the Mg-Ag-Zn-Ga compound MgAg3ZnGa (P2_1/m) was studied in PET-OMat-S (machine-learned potential), where its B0 equals 71 GPa. A S atom occupying an O lattice site in Sc9In3O2 (scandium indium oxide) (P-3m1) (1 of 4 replaced) was studied in DFT (r2SCAN), where its electronic DOS in a window of about ±0.4 eV centered on the Fermi energy equals 0.877 states/eV per atom. Within DFT (r2SCAN), the Mg-Ru-Zn compound Mg3RuZn8 (P3m1) is found to have a lattice parameter along the a axis of 5.054 Å and a unit-cell parameter c of 8.112 Å. α-V2O5 (Pmmn) was studied in hybrid DFT (HSE06) (remark: doubtful: it relaxed to a cell whose proportions differ from the given one's by over 8%), where its enthalpy of formation equals -2.36 eV/atom. As measured, it has a formation enthalpy of -1600 kJ/mol (298 K). Within HSEsol, the Au-Cu-Sn compound Au3CuSn3 (R-3) is found to have a theoretical VBM–CBM gap of 0.00 eV. Within r2SCAN+D3(BJ)+SOC, a W atom occupying a Ta lattice site (site 2 of 2) in HfTaNbC3 (hafnium tantalum niobium carbide) (P4mm) (1 of 8 replaced) is found to have an electronic DOS in a window of about ±0.4 eV centered on the Fermi energy of 0.285 states/eV per atom. Within DFT (r2SCAN), Ir4P3N5 (P1) (remark: doubtful) is found to have a hole eff. mass (directional harmonic avg.) of 0.410 m0. Ca substituting for Ba (site 2 of 2) in 6H-BaRuO3 (P63/mmc) (1 in 6) was studied in DFT (PBEsol), where its electronic DOS in a window of about ±0.4 eV centered on the Fermi energy equals 0.672 states/eV per atom. Within hybrid DFT (HSE06), an O atom occupying a F lattice site in MnTiF6 (manganese titanium fluoride) (Fm-3m) (1 of 24 replaced) is found to have a theoretical largest energy gap near the Fermi level of 2.375 eV, a theoretical highest occupied to lowest unoccupied eigenvalue gap of 2.375 eV, a total spin magnetic moment of the cell of 19 μ_B and a maximum spin magnetic moment on a single atom of 4.458 μ_B. Within DFT (PBEsol), InAl4P2Sb3 (Cm) is found to have an enthalpy of formation of -0.22 eV/atom. Within PET-MAD-S 1.6 (machine-learned potential), the (1 0 0) face of LaRu2GeN (Cmcm) (5.9 Å thin film) is found to have a surface energy γ of 1.77 J/m². Within DFT (PBEsol), TbIrSi3 (terbium iridium silicide) (I4mm) is found to have a lattice parameter along the a axis of 4.148 Å and a unit-cell parameter c of 9.752 Å.